Calculations on N4 Ta2 Zn1 [Fd3̄m] with the Wannier-Mott model (on r2SCAN's masses and permittivity) (remark: by the Wannier-Mott model) yield a computed binding energy of the exciton that the optical gap counts of 0.02 eV.

Calculations on Ag3 As1 Se4 [Pmn2₁] with the Wannier-Mott model (on r2SCAN's masses and permittivity) (remark: by the Wannier-Mott model) yield a computed binding energy of the exciton that the optical gap counts of 0.01 eV.

With the Wannier-Mott model (on r2SCAN's masses and permittivity), we obtain for NaGeSbTe3 [P3m1] (remark: by the Wannier-Mott model) a computed binding energy of the exciton that the optical gap counts of 0.01 eV.

Calculations on orthorhombic perovskite CdHfO₃ with the Wannier-Mott model (on r2SCAN's masses and permittivity) (remark: by the Wannier-Mott model) yield a computed binding energy of the exciton that the optical gap counts of 0.17 eV.

With the Wannier-Mott model (on r2SCAN's masses and permittivity), we obtain for B2 C2 Ca1 [I4/mcm] (remark: by the Wannier-Mott model) a computed binding energy of the exciton that the optical gap counts of 0.05 eV.

With the Wannier-Mott model (on r2SCAN's masses and permittivity), we obtain for Be1 Te2 Zn1 [P4̄m2] (remark: by the Wannier-Mott model) a computed binding energy of the exciton that the optical gap counts of 0.05 eV.

With the Wannier-Mott model (on r2SCAN's masses and permittivity), we obtain for B4 Ba1 S7 [Pmn2₁] (remark: by the Wannier-Mott model) a computed binding energy of the exciton that the optical gap counts of 0.12 eV.

With the Wannier-Mott model (on r2SCAN's masses and permittivity), we obtain for Ca1 Ge1 Sr1 [Pnma] (remark: by the Wannier-Mott model) a computed binding energy of the exciton that the optical gap counts of 0.01 eV.